Calculations on the reaction Ru(EtCp)2 → C14H17Ru* + H* (by C-H scission, and then H2O leaves to the gas; Ru(EtCp)2 = bis(ethylcyclopentadienyl)ruthenium) at a full inhibitor layer of aniline (bound by aniline + OH* → C6H6N* + H2O; 3.6 per nm²), less one molecule per cell, on (0001) surface of wurtzite CoO bearing 5.7 bridging OH groups per square nanometre, representing cobalt native oxide (1.40 nm² cell) with optB88-vdW//r2SCAN+rVV10 (remark: not checked against measurements; other bonds change too; the reference layer relaxed to a lower form; this method nearly closes the oxide's gap) yield an E(adsorbed products) − E(separated reactants) of 0.35 eV and a reaction energy from the separated reactants to the separated products of 1.46 eV.
With r2SCAN+rVV10//rev-vdW-DF2, we obtain for dissociation of adsorbed SiClI into SiI* and Cl* on Si-terminated Mo3Si(110) (remark: not checked against measurements) a reaction energy for separately adsorbed reactants and products of 0.09 eV.
With r2SCAN+rVV10//rev-vdW-DF2, we obtain for scission of chemisorbed CH3CHCH into adsorbed CH3CCH and adsorbed H on CsCl-type RuSi(110) with Ru/Si termination (remark: not checked against measurements) a reaction energy for separately adsorbed reactants and products of 0.57 eV.
With rev-vdW-DF2, we obtain for the reaction CH3NC(CH2)NCH3* → CH3NCNCH3* + CH2* on Si-terminated CoSi2(111) (remark: not checked against measurements) a reaction energy for separately adsorbed reactants and products of 0.06 eV.
Calculations on the reaction CCCC* → 2 C2* on Ru(10-15) with optB88-vdW//rev-vdW-DF2 (remark: not checked against measurements) yield a reaction energy for separately adsorbed reactants and products of -1.17 eV.
Calculations on IrCl(CO)* dissociation to Ir(CO)* + Cl* on the IrAl(110) surface exposing both Al and Ir with r2SCAN+rVV10//rev-vdW-DF2 (remark: this method puts whole depositions too far uphill) yield a reaction energy for separately adsorbed reactants and products of 0.43 eV.
Calculations on the reaction MoCp2Cl* + Al(CH3)3Cl* → Mo(CH3)Cp2Cl* + Al(CH3)2Cl* on Mo(110) with r2SCAN+rVV10//rev-vdW-DF2 (remark: this method puts whole depositions too far uphill; a pose with a barely broken bond is lower) yield a reaction energy for separately adsorbed reactants and products of -1.08 eV.
Calculations on SiHF* → SiF* + H* on Ir(111) with optB88-vdW//rev-vdW-DF2 (remark: not checked against measurements) yield a reaction energy for separately adsorbed reactants and products of -0.76 eV.